DFT results

We ran RPA@r2SCAN on CrV₃ (space group #129) (remark: doubtful: it includes the strain energy of another functional's geometry) and found that its formation energy per atom is 0.00 eV per atom.

We ran r2SCAN+D3(BJ)+SOC on Ge₂H₆Cl₅SeTa (space group #36) (remark: doubtful: it includes the strain energy of another functional's geometry) and found that its formation energy per atom is -0.65 eV per atom.

When Hg₄S₂SeTe (space group #121) is calculated with r2SCAN (remark: doubtful), the formation energy per atom is -0.19 eV per atom.

When In₂Ga₂Bi₂AsSb (space group #5) is calculated with HSE06 (remark: doubtful: it includes the strain energy of another functional's geometry), the formation energy per atom is -0.16 eV per atom.

We ran RPA@PBEsol on NbRh7 (space group Fm-3m) (remark: doubtful: it includes the strain energy of another functional's geometry) and found that its formation energy per atom is -0.25 eV per atom.

When Ni₃Sn₂Sb (space group #63) is calculated with SCAN (remark: doubtful: it includes the strain energy of another functional's geometry), the formation energy per atom is -0.29 eV per atom.

When VSn2Se6 (space group P-31m) is calculated with BEEF-vdW (remark: not the ground state; doubtful), the formation energy per atom is -0.38 eV per atom.

We ran r2SCAN on HfNbSi₂C₄ (space group #156) and found that its formation energy per atom is -0.13 eV per atom.

We ran HSE06+D3(BJ) on BiAs₇Se₁₂ (space group #6) (remark: doubtful: it includes the strain energy of another functional's geometry) and found that its formation energy per atom is -0.11 eV per atom.

We ran HSE06 on Al₆N₅As (space group #146) and found that its formation energy per atom is -1.16 eV per atom.

When Hf₃Pt₂PdAl₃ (space group #189) is calculated with SevenNet-l3i5 (machine-learned potential), the formation energy per atom is -0.97 eV per atom.

We ran SCAN on Mo₃Ru₂Cu₃ (space group #155) (remark: doubtful: it includes the strain energy of another functional's geometry) and found that its formation energy per atom is 0.25 eV per atom.

We ran SevenNet-0+D3(BJ) (machine-learned potential) on MgCdHg₂Se₄ (space group #160) (R3m ordering, 30% unlike pairs) and found that its formation energy per atom is -0.53 eV per atom.

We ran r2SCAN on V₆TeSe (space group #143) and found that its formation energy per atom is -0.23 eV per atom.

When La₃S₄ (space group #65) is calculated with r2SCAN, the formation energy per atom is -2.42 eV per atom. In the lab, La3S4 (I-43d) shows a formation enthalpy of -401 kcal/mol (298 K).

When Al₆Se₃S₂ (space group #166) is calculated with BEEF-vdW (remark: doubtful: it includes the strain energy of another functional's geometry), the formation energy per atom is -0.40 eV per atom.

We ran r2SCAN on Nb₃S (space group #223) and found that its formation energy per atom is -0.25 eV per atom.

When Li4PbP2 (space group R-3m) is calculated with PBEsol, the formation energy per atom is -0.37 eV per atom.

When MnNi₃Se₂S₂ (space group #35) is calculated with PBEsol, the formation energy per atom is -0.49 eV per atom.

We ran r2SCAN on strontium hexafluorotitanate (SrTiF₆) (space group #166) (remark: doubtful: it includes the strain energy of another functional's geometry) and found that its formation energy per atom is -3.94 eV per atom.

When Hg2Ge2Sb3P (space group C2) is calculated with HSE06 (remark: doubtful: it includes the strain energy of another functional's geometry), the formation energy per atom is 0.05 eV per atom.

When EuNiGa₆ (space group #123) is calculated with HSE06, the formation energy per atom is -0.44 eV per atom.

We ran SevenNet-0 (machine-learned potential) on V₃TaS₂Se₄Te₂ (space group #156) (remark: doubtful: it includes the strain energy of another functional's geometry) and found that its formation energy per atom is -0.67 eV per atom.

When In₈Sb₂AsP₃ (space group #6) is calculated with PBEsol, the formation energy per atom is -0.04 eV per atom.